DFT results

* orthorhombic MgGeN2 (Pna21), -1.5% biaxial strain in the (001) plane: DFT (PBEsol) (remark: doubtful) total energy per atom referenced to zero strain 5.934 meV per atom
* C4Ta3Ti (Pm-3m): rSCAN density of states N(E) averaged over approximately EF ± 0.2 eV 0.287 states/eV per atom
* AlAs4Ga3 (P3m1), ε_[0001] = +0.75%, uniaxial: DFT (PBEsol) average volume per atom 23.1 Å³/atom
* NbO6RuSr2 (P4/mmm): HSE06 hybrid DFT magnetic moment per atom 0.11 Bohr magnetons per atom
* SnSSe (P-3m1), -2.4% biaxial strain in the (0001) plane: PBE+D3(BJ) softest optical mode frequency at q = 0 (negative if unstable) 26.36 cm⁻¹
* aphthitalite (K3NaO8S2), (10-10) biaxial strain, ε = -1.2%: DFT (PBEsol) me* 0.51 m0
* silicon carbide (SiC) (Imm2): DFT-LDA (remark: doubtful) density of states N(E) averaged over approximately EF ± 0.2 eV 0.258 states/eV per atom
* Ge9Si (Cm): DFT (PBE) average Si-site bond length (4 nearest neighbors) 2.445 angstrom
* FeMnPd (Cm): PET-OMat-S (machine-learned potential) (remark: doubtful) bulk modulus B0 115 GPa
* O8RbV4 (Cm): PBE+U E_form -2.49 eV/atom
* Ga2In6S3Se5 (P3m1): GLLB-SC theoretical E_gap 1.10 eV
* WMo2 (P-3m1), +1% biaxial strain in the (0001) plane: DFT (PBEsol) theoretical E_gap 0.00 eV